DFT results

FeIn₃Ti₂O₁₀(100) slab (P2₁, #4), terminated by O over O and 2 O by r2SCAN+U -> calculated gap at face 2.46 eV
Rb₂PbCr₂O₈(011̄2) slab (R3̄m, #166), terminated by Rb over O and O by DFT (r2SCAN) -> calculated gap at face 2.66 eV
Na₂Mn(NH₂)₄(101̄) slab (P2₁/c, #14), terminated by H over H and Mn by DFT (r2SCAN) -> calculated gap at face 1.49 eV
Ga₂TeSe₄(100) slab (I4/m, #87), terminated by 2 Se over Ga₂Te by r2SCAN+rVV10 -> calculated gap at face 1.46 eV
ZnMo2O4 (Fd-3m), (110) surface, ending in half a plane of MoO2 over ZnMoO2, MoO2 and ZnMoO2 by r2SCAN+U -> calculated gap at face 0.78 eV
2H-BaMnO₃(101̄0) slab (P6₃/mmc, #194), terminated by Ba over O by r2SCAN+U -> calculated gap at face 2.75 eV
BaAg2O2 (I41/amd), (001) surface, ending in half a plane of Ag over O by DFT (r2SCAN) -> calculated gap at face 1.62 eV
LaAuOSe (Cmme), (001) surface, ending in half a plane of Au over Se by DFT (r2SCAN) -> calculated gap at face 1.14 eV
Ti₃O₅(201̄) slab (C2/m, #12), terminated by O over Ti₂O₂ by r2SCAN+U -> calculated gap at face 0.65 eV
monoclinic La₂SiO₅(010) slab, terminated by O over La by DFT (r2SCAN) -> calculated gap at face 4.56 eV
BaTe2F10 (C2/c), (20-1) surface, ending in 2 F over F by r2SCAN+rVV10 -> calculated gap at face 5.47 eV
Zn₂Sn₂AsP₃(100) slab (C2, #5), terminated by a half-occupied layer of P over ZnSn by DFT (r2SCAN) -> calculated gap at face 0.72 eV
inverse spinel CuGa₂O₄(100) slab (Imma, #74), terminated by a half-occupied layer of CuO₂ over Ga₂O₂ by DFT (r2SCAN) -> calculated gap at face 0.50 eV
K₄ZnBi₂(110) slab (C222₁, #20), terminated by a half-occupied layer of K over K by r2SCAN+rVV10 -> calculated gap at face 0.89 eV
Ba₄Ga₄SnSe₁₂(110) slab (P4̄2₁c, #114), terminated by Se over Ga, Se and Se by r2SCAN+rVV10 -> calculated gap at face 1.74 eV
Li₂Cu₂TeO₆(001) slab (C2/m, #12), terminated by a half-occupied layer of Li over 2 O, pattern: 1 of 2 that end so by DFT (r2SCAN) -> calculated gap at face 1.61 eV
C₁₀H₈N₁₄Zn(11̄0) slab (P1̄, #2), terminated by N over a half-occupied layer of H, N (out of CN), CH (out of ZnC₂H₂N₃), N, 2 C (out of C₂N), N, N (out of C₂N), C, H, ZnCHN₃ (out of ZnC₂H₂N₃), H, N, C (out of CN), a half-occupied layer of H, HN₄, C, C and CH by r2SCAN+rVV10 -> calculated gap at face 2.53 eV
Er₃CuSnS₇(101̄0) slab (P6₃, #173), terminated by S over S and Er by DFT (r2SCAN) (remark: 4f levels left out) -> calculated gap at face 1.79 eV
Ba2RuF8 (C2/m), (110) surface, ending in F over Ba by DFT (r2SCAN) -> calculated gap at face 0.97 eV
Ba3ZnNb2O9 (P-3m1), (01-12) surface, ending in half a plane of O over BaNbO by DFT (r2SCAN) -> calculated gap at face 3.36 eV
FeNbO4 (C2/m), (001) surface, ending in O over O and FeO by r2SCAN+U -> calculated gap at face 2.44 eV
BaMg2Si2O7 (C2/c), (11-2) surface, ending in Ba over BaO and 4 O by DFT (r2SCAN) -> calculated gap at face 4.00 eV
Cs2PdH4 (P42/mnm), (101) surface, ending in Cs over 2 H by r2SCAN+rVV10 -> calculated gap at face 3.13 eV
beta′-MoO₃(001) slab, terminated by a half-occupied layer of O over Mo₂O₃, O, O, Mo₂O₃ and 4 O by DFT (r2SCAN) -> calculated gap at face 1.53 eV
Ba4Si3Br2 (P21/c), (10-1) surface, ending in Ba over Ba and Br by r2SCAN+rVV10 -> calculated gap at face 0.44 eV
FePSe(010) slab (P2₁/c, #14), terminated by PSe over Fe by DFT (r2SCAN) -> calculated gap at face 0.00 eV
cubic K₂PtBr₆(110) slab, terminated by 2 Br over K₂PtBr₂ by r2SCAN+rVV10 -> calculated gap at face 1.10 eV
Sn(SCN)F (Pnma), (011) surface, ending in Sn over NF by r2SCAN+rVV10 -> calculated gap at face 2.96 eV
Ba₃Fe₂O₆(001) slab (I4/mmm, #139), terminated by O over Ba by r2SCAN+U -> calculated gap at face 2.09 eV
YAg₃Te₃(21̄1̄6) slab (R3̄, #148), terminated by Ag₂Te₂ over AgTe by r2SCAN+rVV10 -> calculated gap at face 1.24 eV
Pb2UTeO8 (P21/c), (010) surface, ending in O over Pb by DFT (r2SCAN) -> calculated gap at face 2.04 eV
SnSbBS₄(100) slab (P2₁, #4), terminated by a half-occupied layer of S over B by r2SCAN+rVV10 -> calculated gap at face 1.80 eV